Computed values

Cd₂HgS₃ (space group P3m1, trigonal), (112̄0) slab, 4.1 Å film by PET-OMAD-S (machine-learned potential) => surface energy γ 0.30 J/m²
Ga₂Rh₂Sr (space group Fddd, orthorhombic), (010) slab, 10.5 Å film by GAM => surface energy γ 1.05 J/m²
Pb₅S₆Sn (space group C2/m, monoclinic), (010) slab, 12.5 Å film by LDA (remark: doubtful: it includes the strain energy of another functional's geometry) => surface energy γ 0.48 J/m²
BaIr2In5 (space group Immm), (100) surface, 10.9 Å film by optPBE-vdW (remark: doubtful: it includes the strain energy of another functional's geometry) => surface energy γ 0.84 J/m²
Ti8Al (space group I4/mmm), (001) surface, 7.9 Å film by PBEsol => surface energy γ 1.93 J/m²
I₃K₂Na (space group Immm, orthorhombic), (100) slab, 4.8 Å film by PET-OMat-S (machine-learned potential) => surface energy γ 0.12 J/m²
Au₄CuGa (space group Cmmm, orthorhombic), (010) slab, 10.9 Å film by PBEsol => surface energy γ 0.99 J/m²
half-Heusler HfPbPt, (110) slab, 6.8 Å film by HSE06 (remark: doubtful: it includes the strain energy of another functional's geometry) => surface energy γ 1.71 J/m²
Se₈SiTa₄ (space group F4̄3m, cubic), (001) slab, 15.5 Å film by LDA (remark: doubtful: it includes the strain energy of another functional's geometry) => surface energy γ 0.50 J/m²
AuV₈ (space group I4/mmm, tetragonal), (110) slab, 12.5 Å film by PET-OMAD-S (machine-learned potential) => surface energy γ 2.93 J/m²
Cu₂Ti (space group Cmcm, orthorhombic), (100) slab, 11.8 Å film by HISS (remark: doubtful: it includes the strain energy of another functional's geometry) => surface energy γ 2.39 J/m²
Bi₂La₃Se (space group P3̄m1, trigonal), (101̄0) slab, 3.9 Å film by r2SCAN => surface energy γ 1.15 J/m²
GaScY (space group Pnma, orthorhombic), (001) slab, 8.2 Å film by HSE06 (remark: doubtful: it includes the strain energy of another functional's geometry) => surface energy γ 1.15 J/m²
HfTe₄ (space group P4/mcc, tetragonal), (110) slab, 18.4 Å film by HSE06 (remark: doubtful: it includes the strain energy of another functional's geometry) => surface energy γ 0.08 J/m²
K₂PdS₂ (space group Cmc2₁, orthorhombic), (010) slab, 22.9 Å film by r2SCAN => surface energy γ 0.59 J/m²
Ca2Pd3Sb (space group P63/mmc), (10-10) surface, 14.5 Å film by HSE06 (remark: doubtful: it includes the strain energy of another functional's geometry) => surface energy γ 0.92 J/m²
CaNiGa2 (space group Cmcm), (110) surface, 11.2 Å film by r2SCAN => surface energy γ 1.27 J/m²
Fe₃Ir (space group Pmmn, orthorhombic), (100) slab, 8.0 Å film by r2SCAN (remark: doubtful) => surface energy γ 2.14 J/m²
CuGa₅Ti₄ (space group P4/m, tetragonal), (110) slab, 13.1 Å film by r2SCAN+D3(BJ)-ATM => surface energy γ 2.37 J/m²
Hg₂MgTe₅Zn₂ (space group Imm2, orthorhombic), (100) slab, 6.7 Å film by PBEsol => surface energy γ 0.28 J/m²
GeTi₂ (space group P4/nmm, tetragonal), (100) slab, 11.0 Å film by r2SCAN => surface energy γ 2.16 J/m²
CuSeTe (space group P2₁3, cubic), (001) slab, 12.6 Å film by r2SCAN => surface energy γ 0.18 J/m²
Sb₂Ti₅Zn (space group I4/mcm, tetragonal), (101) slab, 4.6 Å film by PBEsol => surface energy γ 1.61 J/m²
Cu₂S₃Zr (space group C2/m, monoclinic), (001) slab, 19.2 Å film by PET-MAD-S 1.6 (machine-learned potential) => surface energy γ 0.45 J/m²